Calculated properties

We ran HSE06 hybrid DFT on an H interstitial in amorphous In-Ga-Sn-Zn-O with atomic ratio In:Ga:Sn:Zn = 2:1:1:2 (145-atom sample no. 3, Fermi level at the conduction band minimum, against ½H2) (remark: a learned potential made the glass; not checked against measurements; includes a lasting rearrangement of the glass) and found that its minimum formation energy across sites in the -1 charge state (O–H configuration with two electrons trapped nearby) is -0.28 eV. We ran r2SCAN+rVV10 on the reaction Si-O + NH3 → Si-NH2 + H-O of one molecule with one Si-O bond in CaMgSi2O6 in the amorphous state (at one 1.6 Å bond picked as typical, with the attacked Si bonded to 4 O, and the leaving O to 1 Si, 1 Mg and 1 Ca at angles of 118° and 144° to the bond) (remark: this method missed its lab check on reaction energies; a learned potential made the glass; other bonds change too; the search is unsure in glasses with a metal) and found that its ΔG_rxn (25 °C, each gas at 1 bar) is 1.46 eV, its ΔG_rxn (400 °C, each gas at 1 bar) is 2.11 eV and its ΔG_rxn (900 °C, each gas at 1 bar) is 2.94 eV. We ran r2SCAN+rVV10 on the band of the bend of OH bonded to Ta (mixed with the torsion of OH bonded to Ta; Ta-O stretch of OH bonded to Ta; the highest in wavenumber of 3 such; one mode per cell) at the reacting site before the step Ta-O-H* + HfCl4 → Ta-O-HfCl3* + HCl (earlier: TaCl5 binds at O-H and loses Cl as HCl, then H2O replaces the grafted group's Cl with OH, releasing HCl (four times)) on SiO2(101) (α-cristobalite, 4.9 single silanols/nm²) (1.6 nm² cell) (remark: such values missed their lab check in r2SCAN+rVV10) and found that its harmonic frequency ω is 807 cm-1. We ran rev-vdW-DF2//r2SCAN+rVV10 on the reaction Y* + 3 F* + 3 Ga(NMe2)3(g) → Y vacancy + Y(NMe2)3(g) + 3 GaF(NMe2)2(g) at a top Y atom (originally bonded to 3 O and 3 F) on fluorinated bixbyite Y2O3(111) with 3.1 F/nm² (1.94 nm² cell) (remark: r2SCAN+rVV10 missed its lab check on which materials etch) and found that its energy of the overall reaction per atom removed is 10.03 eV. We ran RPBE//rev-vdW-DF2 on the decomposition of adsorbed SiHI3 to adsorbed SiI3 and adsorbed H on the silicon-terminated (10-11) face of hexagonal MoSi2 (remark: the saddle is mainly another motion than the bond's breaking; further bonds break past the saddle; the reactant is unbound in this method, so this means little) and found that its energy barrier for the surface reaction from the adsorbed initial state is 0.38 eV. We ran DFT (PBEsol) on the band of the umbrella of CH3 bonded to C (mixed with the scissor of CH2 bonded to C and two Ru; 2 modes per cell) at the reacting site after the step ZnEt2 → ZnEt* + Et* on Ru(0001) with 0.25 ML of O in hcp hollows, (2×2) (1.0 nm² cell) (remark: not checked against measurements; the product may have lower forms) and found that its IR band intensity per simulation cell (electric field along the surface normal) is 2.4 km/mol. When Ge on Si's site next to a vacancy of C in 4H-SiC in P63mc (on the hexagonal site of Si and the quasi-cubic site of C, net spin 1 μB at charge -1 and 0 μB at charge -2) is calculated with HISS (remark: such barriers missed their lab check, and real ones can be far lower), the classical electron capture barrier at charge -1 from the configuration coordinate diagram is 0.02 eV, the electron capture barrier from Marcus theory (initial charge state -1) is 0.01 eV and the Marcus barrier for hole capture in charge state -2 is 1.87 eV. We ran optB88-vdW//rev-vdW-DF2 on the splitting of surface-bound N2H4 into surface-bound NH2NH and one hydrogen adatom on rhodium (111) precovered with methylcyclopentadienyl at an areal density of 1.9 nm⁻² (1.57 nm² cell) (remark: the same calculation in rev-vdW-DF2 missed its lab check on clean surfaces' barriers; the clean surface's cell may differ in width) and found that its transition-state destabilization relative to the clean surface, both energies referenced to the gas (positive = less stable) is 0.27 eV. We ran HSE06 hybrid DFT on a C–Y defect pair (C_{O}–Y_{Hf}) in monoclinic hafnia in P2_1/c, No. 14 (charge 0, spin 1/2, on the O site with 3 Hf at a mean 2.08 Å, about C1 symmetry, nucleus: Y with 6 O at 2.16 to 2.35 Å and 1 C at 2.83 Å, part of the defect, 2.83 Å from the atom with the most spin) and found that its ∫(ρ↑ − ρ↓) dV over the atom's Voronoi cell is 0.002 electrons, its p-projected spin magnetization within the atom's PAW sphere is -0.001 electrons, its d-projected spin magnetization within the atom's PAW sphere is 0.001 electrons and its f-electron spin density integrated over the atomic PAW sphere is 0.001 electrons. When a Ga–Si defect pair (Ga_{Hf}–Si_{Hf}) in HZO in Pc, No. 7 (polar orthorhombic phase, Hf and Zr in alternate (001) planes, charge 0, spin 1/2, about C1 symmetry, nucleus: O with 1 Si at 1.91 Å, 1 Hf at 2.10 Å, 1 O at 2.17 Å and 1 Zr at 2.23 Å, 2.17 Å from the atom with the most spin) is calculated with r2SCAN on HSE06 geometries (remark: a lower, rearranged state exists), the quadrupolar coupling constant χ of oxygen-17 is -3.36 MHz and the ∫(ρ↑ − ρ↓) dV over the atom's Voronoi cell is 0.285 electrons. We ran r2SCAN+rVV10//rev-vdW-DF2 on Cu(hfac)(cod) adsorbed on Al-terminated θ-CuAl2(001) precovered with 3.8 CH3 per nm² (1.83 nm² cell, cod: 1,5-cyclooctadiene, hfac: hexafluoroacetylacetonate) (remark: the same calculation in rev-vdW-DF2 missed its lab check on clean surfaces; the surface itself rearranges; a bond is so stretched that an adsorbate may be little more than its pieces; an adsorbed state may be short-lived; it may split as it lands; the search may have missed a lower arrangement of the layer) and found that its ΔE_ads (negative for stable adsorption) is -3.71 eV. We ran r2SCAN+rVV10 on the HF/α-Al2O3(0001) adsorption system (7.3 molecules nm⁻², initially clean surface) (1.37 nm² cell) (remark: a rebuilt layer, which a real surface needn't reach) and found that its mean net atomic charge (Bader) of added F with 2 Al neighbors is -0.90 e and its d_F-Al (avg.), added F bound to 2 Al is 1.843 Å. When the reaction Si3H8* → SiH3SiHSiH3* + H* on Si-terminated IrSi(011) (axes b < a < c) precovered with 4.4 PF3 per nm² (1.57 nm² cell) is calculated with harmonic transition-state theory on RPBE//rev-vdW-DF2 (remark: the reactant is unbound in this method, so this means little), the lg(k_fwd/s⁻¹) at 200 °C is -15.8, the lg(k_fwd/s⁻¹) at 300 °C is -11.3 and the lg(k_fwd/s⁻¹) at 400 °C is -8.2. We ran r2SCAN-D4//ωB97X-D3(BJ) on the prereaction complex for gas-phase formation of Al(NH2)2Cl and HCl from Al(NH2)Cl2 and NH3 by protonolysis (singlet) (remark: not checked against measurements) and found that its H − H(separated reactants) at 298 K is -130.4 kJ mol⁻¹. We ran optB88-vdW//rev-vdW-DF2 on Al(EtCp)Cl2 adsorbed on Al-terminated Ni2Al3(10-11) (remark: the same calculation in rev-vdW-DF2 missed its lab check) and found that its ΔE_ads (negative for stable adsorption) is -2.68 eV and its ΔEf [Al(s), CH4(g), HCl(g), H2(g) reference] is 1.80 eV. When a self-supporting film (orientation (112), thickness 0.68 nm) of niobium arsenide in I4_1md, No. 109 (6 atomic layers, unlike faces with the top one Nb-terminated, with 3.2 F atoms/nm² adsorbed in an ordered layer on the top face) is calculated with r2SCAN meta-GGA (remark: magnetic here, unlike the bulk, perhaps spuriously), the adsorption height of F relative to the highest film atom is 1.37 Å and the d_min(F_ads–Nb) is 2.16 Å. When the 11 O atoms (those within 4 Å of the defect) at an O vacancy (charge +2; the missing O was bonded to 3 Ga; nearest metals Ga at 1.4 Å, Ga at 2.0 Å, Ga at 2.3 Å, Ga at 2.7 Å and Ga at 3.3 Å) in Ga2O3 in the amorphous state is calculated with r2SCAN meta-GGA (remark: not checked against measurements; a learned potential made the glass; without the cell's charged background, about 0.2 eV higher per unit of positive charge), the mean initial-state chemical shift in O 1s binding energy with respect to the same sites in the defect-free host is -0.11 eV. We ran harmonic transition-state theory on RPBE//rev-vdW-DF2 on the reaction AlH(CH3)2* → Al(CH3)2* + H* on Al-terminated γ-TiAl(110) precovered with 17.5 Al per nm² (1.37 nm² cell) and found that its log10 of the reaction probability per incident gas molecule at 300 °C is -0.7. When Ag at the Al position in aluminum nitride (net spin 1 μB at charge -1 and 0 μB at charge -2) is calculated with HSE06 hybrid DFT, the ΔQ (-1/-2) is 1.93 amu^½ Å and the max. atomic displacement, -1/-2 is 0.23 Å. When a N–Ti defect pair (N_{O}–Ti_{Mg}) in magnesium oxide (charge 0, C4v symmetry, local vibrational mode: the only one, mainly a stretch of Ti-N) is calculated with HSE06 at r2SCAN's lattice (remark: its lab check passed, but had no case like this), the harmonic frequency ω is 782 cm-1. We ran HISS on an Al–In defect pair (Al_{Ge}–In_{Ge}) in germanium (net spin 0 μB at charge 0 and 1 μB at charge -1) (remark: the pair isn't bound at some charges; such barriers missed their lab check, and real ones can be far lower) and found that its electron capture barrier from Marcus theory (initial charge state 0) is 0.56 eV and its Marcus barrier for hole capture in charge state -1 is 0.00 eV. When an O atom (bonded to 2 In and 2 Zn; 3.09 Å from the defect) at an O vacancy holding one H (charge -1; as H on metal; the missing O was bonded to 1 In and 3 Zn; nearest metals In at 1.5 Å, Zn at 1.8 Å, Zn at 1.9 Å, Zn at 2.2 Å and In at 3.3 Å) in a-InZnO (In:Zn = 1:3) is calculated with r2SCAN meta-GGA (remark: such values missed their lab check; a learned potential made the glass; it may ionize in a larger cell; metals trap two of the electrons, and in HSE06 such forms are almost never as stable as charge +1), the ¹⁷O quadrupole coupling constant (C_Q) is 2.82 MHz and the ηQ is 0.82. We ran r2SCAN+rVV10 on the band of the bend of NH bonded to three Ta (mixed with the symmetric Ta-N stretch of NH bonded to three Ta; the 2nd highest in wavenumber of 3 such; 10 modes per cell) on θ-TaN(0001), with a full layer of NH in the places of the next N (0.9 nm² cell) (remark: not checked against measurements; an idealized termination) and found that its IR band intensity per simulation cell (electric field along the surface normal) is 0.0 km/mol. We ran PBEsol on r2SCAN geometries on substitutional V on the Hf site in amorphous Hf41Si11N48 (mean over sites) (remark: not checked against measurements; a learned potential made the glass; some hops differ from the host atom's; sites were chosen for an easy hop of the host's atom) and found that its binding energy to a neighboring Hf vacancy (positive = attractive) is -0.41 eV and its excess activation energy of vacancy-mediated hopping over Hf's own (hop barrier difference less vacancy binding) is -0.34 eV.